Computed values

- ScBP2 [#38]: PBEsol longest distance from B to its first shell of neighbours 1.983 Å
- AlB3N4 [#12], at 6 GPa: r2SCAN+D3(BJ) longest distance from B to its first shell of neighbours 1.516 Å, change in volume -11.88 %
- AlB5P6 [#38], at 2 GPa: PBE+D3(BJ) longest distance from B to its first shell of neighbours 1.934 Å, change in volume -5.710 %
- AlBN2 [#8], -1.6% (100) biaxial strain: PBEsol longest distance from B to its first shell of neighbours 1.491 Å, strain normal to the (100) plane 1.357 %
- FeB2 [#62], -2% (010) biaxial strain: r2SCAN longest distance from B to its first shell of neighbours 2.171 Å, strain normal to the (010) plane 0.874 %
- CrWB2 [#38]: LDA longest distance from B to its first shell of neighbours 1.789 Å
- Al3B5N8 [#25], at 6 GPa: rev-vdW-DF2 longest distance from B to its first shell of neighbours 1.592 Å, change in volume -10.66 %
- AlB2N3 [Cm], +2% uniaxial strain along [001]: PBE longest distance from B to its first shell of neighbours 1.493 Å, mean transverse strain -0.742 %
- Ba3B2N4 [#19], +0.8% (001) biaxial strain: PBEsol longest distance from B to its first shell of neighbours 1.355 Å, strain normal to the (001) plane -0.813 %
- FeCoB [Pbcm], +0.75% uniaxial strain along [001]: PBE longest distance from B to its first shell of neighbours 2.179 Å, mean transverse strain -0.222 %
- AlB2P3 [#63]: rev-vdW-DF2 longest distance from B to its first shell of neighbours 1.914 Å
- Ru3AuAlB7 [#6], -1% (001) biaxial strain: PBEsol longest distance from B to its first shell of neighbours 2.196 Å, strain normal to the (001) plane 2.378 %
- NaLiB2F8 [#38], +0.5% (010) biaxial strain: PBEsol longest distance from B to its first shell of neighbours 1.417 Å
- CoB [#63], +2.4% axial strain in the [100] direction: PBE longest distance from B to its first shell of neighbours 2.153 Å, mean transverse strain -0.733 %
- WCrB8 [C2/m], +0.8% biaxial strain in the (010) plane: PBEsol longest distance from B to its first shell of neighbours 2.312 Å, strain normal to the (010) plane -0.358 %
- TaMnB2 [#38], -0.75% (010) biaxial strain: PBEsol longest distance from B to its first shell of neighbours 1.785 Å, strain normal to the (010) plane 0.562 %
- In2BSb3 [#44], +2.4% axial strain in the [001] direction: r2SCAN longest distance from B to its first shell of neighbours 2.461 Å, mean transverse strain -0.741 %
- Ba3B2As4 [#19], at 6 GPa: PBEsol longest distance from B to its first shell of neighbours 1.883 Å, change in volume -15.94 %
- Al2B2N3Sb [#38], at 6 GPa: PBEsol longest distance from B to its first shell of neighbours 1.451 Å, change in volume -6.947 %
- FeB [#62], -0.5% (001) biaxial strain: PBEsol longest distance from B to its first shell of neighbours 1.789 Å, strain normal to the (001) plane 0.414 %
- LiCuB2C2 [#44], +0.8% axial strain in the [001] direction: PBEsol longest distance from B to its first shell of neighbours 1.611 Å, mean transverse strain -0.202 %
- Al5B2P7 [#44]: PBEsol longest distance from B to its first shell of neighbours 2.114 Å
- MnPt2CoB2 [#8], +1.2% (001) biaxial strain: PBEsol longest distance from B to its first shell of neighbours 1.936 Å, strain normal to the (001) plane -1.704 %
- ScAlB2N4 [#6], -2% axial strain in the [001] direction: PBEsol longest distance from B to its first shell of neighbours 1.734 Å, mean transverse strain 0.701 %